First-principles data

At the GGA-PBEsol level, ZrRhAg2 in I4/mmm, #139 shows a stiffness matrix element C13 of 111.8 GPa, a stiffness matrix element C33 of 217.4 GPa, a stiffness matrix element C44 of 78.37 GPa, a Voigt-Reuss-Hill Poisson ratio ν_VRH of 0.338, a longitudinal sound speed in the polycrystalline material of 4.835 km s⁻¹ and an aggregate shear-wave velocity V_S of 2.390 km s⁻¹. According to TM, a neutral Zr-on-Ti antisite in ZrTiTe4 in P2/m (24-atom cell, from the pure elements) (remark: doubtful: it includes the strain energy of another functional's geometry) has a formation energy E_f of -0.7 eV.